At the DFT (r2SCAN) level, Na2UF8 (I4/mmm, No. 139) (+3.6% biaxial strain in the (001) plane) shows a theoretical electronic band gap of 3.21 eV.
According to DFT (PBEsol), HfNbGe2 (P-6m2, No. 187) (at 5 GPa) (remark: doubtful) has a 589 nm extinction coefficient of 2.038.
According to DFT (r2SCAN), Pd3IrTe6 (Cm) (remark: doubtful: it includes the strain energy of another functional's geometry) has a heat of formation of -0.25 eV/atom.
At the DFT (PBEsol) level, Sc3InN2 (P63/mmc, No. 194) shows a heat of formation of -1.59 eV/atom.
According to mBEEF, BaPb3O4 (Cmmm) has a heat of formation of -1.44 eV/atom.
According to rev-vdW-DF2, rhombohedral elemental sulfur (R-3, No. 148) (at 0.5 GPa) has a softest optical mode frequency at q = 0 (negative if unstable) of 105.5 cm^-1.
According to r2SCAN+SOC, M-diniobium pentoxide (+1% uniaxial strain along [110]) has a theoretical electronic band gap of 2.10 eV. In experiments on unstrained Nb2O5 (amorphous), the band gap is 3.4 eV.
At the SevenNet-0 (machine-learned potential) level, TiVMn4 (P-3m1, No. 164) (remark: without LO-TO splitting) shows a highest Γ-point phonon frequency of 347 cm^-1.
At the DSH+SOC level, iodide of Millon's base (Hg2NI) (on the lattice of Hg2NBr) shows a theoretical Eg (direct) of 2.322 eV.
According to DFT (PBEsol), KInP2S7 (C2, No. 5) has an average electron effective mass of 1.29 m_0.
According to DFT (r2SCAN), Ti2BN (Cmcm, No. 63) has a volume of 10.1 A^3/atom.
According to hybrid DFT (HSE06), KNaNb2S6 (Cm, No. 8) has a theoretical Eg (direct) of 0.362 eV.
At the DFT (r2SCAN) level, AuZn2Ge (P4/mmm, No. 123) shows a ρ_calc of 10.16 g/cm³, a mean nearest-neighbor separation of 2.610 Å, a cell length a of 3.537 Å, a cell parameter along the c axis of 5.229 Å and an average Ge-site bond length (10 nearest neighbors) of 2.779 Å.
According to DFT (r2SCAN), Rb2LaYO4 (P2/m) has a volume of 18.4 A^3/atom.
According to DFT (PBEsol), Pb4PBiS (I4mm, No. 107) (at 1 GPa) (remark: doubtful) has a N(E) within ~0.2 eV of EF of 0.249 states/eV per atom.
At the DFT (r2SCAN) level, Ba2MnSeO6 (P4/mmm, No. 123) (remark: not the ground state) shows a volume of 12.8 A^3/atom.
According to hybrid DFT (HSE06), PbNi2Cl6 (P-31m, No. 162) has a theoretical electronic band gap of 3.34 eV.
According to DFT (r2SCAN), CsCl-type HfRu (+1.5% uniaxial strain along [111]) has a softest optical mode frequency at q = 0 (negative if unstable) of 162.4 cm^-1.
According to PET-OMat-S (machine-learned potential), Nb5Mn4Ru (P4/mmm, No. 123) (+1% biaxial strain in the (001) plane) has a volume of 15.0 A^3/atom.
At the HSE06+D3 level, AlIn2Se3 (P1, No. 1) (+2.4% uniaxial strain along [010]) shows a theoretical Eg (direct) of 1.620 eV, a strain energy of 3.342 meV per atom and a stress along the uniaxial loading direction (positive for tension) of 1.571 GPa.
At the SevenNet-0 (machine-learned potential) level, HfMnSe4 (C2/m, No. 12) (remark: doubtful: it includes the strain energy of another functional's geometry) shows a heat of formation of -0.79 eV/atom.
According to MS-B86bl, Tl2LiMnH6 (P-3m1) has a heat of formation of 0.13 eV/atom.
At the hybrid DFT (HSE06) level, Te2SeSO8 (Cm, No. 8) (-1.6% uniaxial strain along [100]) shows a cell length a of 12.94 Å, a lattice constant b of 6.641 Å, a cell parameter along the c axis of 4.517 Å, a ρ_calc of 4.446 g/cm³, a mean nearest-neighbor separation of 1.703 Å and a shortest center-to-vertex distance in the O coordination polyhedron of 1.504 Å.
According to PET-OMat-S (machine-learned potential), Mn2NiGe (P4/mmm, No. 123) has a heat of formation of -0.16 eV/atom.
At the M08-HX level, zinc monoxide (P3m1, No. 156) (+2.4% biaxial strain in the (0001) plane) shows a theoretical electronic band gap of 5.81 eV. Experimentally, unstrained ZnO (P63mc) has a band gap of 3.4 eV (0 K).
At the DFT (PBEsol) level, B2 CdLa shows an elastic constant C44 of 36.65 GPa, a ν (Hill average) of 0.335, an aggregate compressional wave velocity VP of 3.220 km s⁻¹, a shear sound speed (polycrystalline) of 1.605 km s⁻¹ and an elastic Debye temperature θD of 174.8 K.
According to rev-vdW-DF2, Pb2BiNbO6 (R3, No. 146) has a directionally averaged hole effective mass (harmonic mean) of 0.715 m_0.
According to GFN1-xTB (tight binding), CuAgZnBr4 (P1, No. 1) (P1 order with 67% unlike pairs) has a Voigt–Reuss–Hill shear modulus of 6.11 GPa, an E_Hill of 16.55 GPa, a maximum zone-centre phonon frequency ω_max of the modelled cell of 215.1 cm^-1, a ΔE vs. P222 order of 12.13 meV per atom, a ν (Hill average) of 0.354 and an aggregate compressional wave velocity VP of 2.446 km s⁻¹.
At the DFT (LDA) level, GeAsS3 (C2/m, No. 12) (remark: doubtful) shows a directionally averaged hole effective mass (harmonic mean) of 1.150 m_0.
According to GFN1-xTB (tight binding), TaW7 (P4/mmm, No. 123) has a volume of 16.6 A^3/atom.
At the MACE-MPA-0 (machine-learned potential) level, Hf2Ir2Zn (P4/mbm, No. 127) shows a heat of formation of -0.68 eV/atom.
According to SevenNet-l3i5 (machine-learned potential), Au7Ag2 (P-31m) has a Voigt–Reuss–Hill shear modulus of 14.17 GPa, an E_Hill of 40.96 GPa, an elastic constant C11 of 156.3 GPa, an elastic constant C12 of 120.6 GPa, an elastic constant C13 of 108.7 GPa and an elastic constant C33 of 136.4 GPa.